formula  symmetry  theory  result
LiTlSb$_2$  Pmmm, no. 47  r²SCAN+rVV10  spectral bandwidth of optical hyperbolicity 0.60 eV; chroma √(a*² + b*²) 7; L* value 77; a* 7; b* component in CIE L*a*b* color space -3; minimum plasma frequency over polarization directions 3.77 eV
Sn$_2$SbTe$_2$  I4/m, no. 87  r2SCAN  spectral bandwidth of optical hyperbolicity 0.00 eV; chroma √(a*² + b*²) 2; L* value 89; a* 0.00; b* component in CIE L*a*b* color space -2; minimum plasma frequency over polarization directions 1.12 eV
LuScH2Cl2  R3m  r²SCAN+rVV10  spectral bandwidth of optical hyperbolicity 0.00 eV; chroma √(a*² + b*²) 2; L* value 63; a* 2; b* component in CIE L*a*b* color space -1; solar absorptivity of a planar surface 70 %
Lu$_2$Ni$_3$B$_6$  Cmmm, no. 65  r2SCAN  spectral bandwidth of optical hyperbolicity 0.00 eV; chroma √(a*² + b*²) 6; L* value 78; a* 4; b* component in CIE L*a*b* color space 5; minimum plasma frequency over polarization directions 2.79 eV
CaHg$_3$  Pm-3m, no. 221  r2SCAN  spectral bandwidth of optical hyperbolicity 0.00 eV; chroma √(a*² + b*²) 2; L* value 88; a* 1; b* component in CIE L*a*b* color space -1; minimum plasma frequency over polarization directions 6.79 eV
LiMgNiGe  F-43m  r2SCAN  spectral bandwidth of optical hyperbolicity 0.00 eV; chroma √(a*² + b*²) 35; L* value 56; a* 21; b* component in CIE L*a*b* color space -28; minimum plasma frequency over polarization directions 6.00 eV
Pt$_2$PdSi  Cmcm, no. 63  r2SCAN  spectral bandwidth of optical hyperbolicity 0.00 eV; chroma √(a*² + b*²) 4; L* value 78; a* 2; b* component in CIE L*a*b* color space 3; minimum plasma frequency over polarization directions 4.92 eV
Au$_2$GaAl$_3$  P-4m2, no. 115  r2SCAN  spectral bandwidth of optical hyperbolicity 0.00 eV; chroma √(a*² + b*²) 31; L* value 65; a* 28; b* component in CIE L*a*b* color space -13; minimum plasma frequency over polarization directions 7.43 eV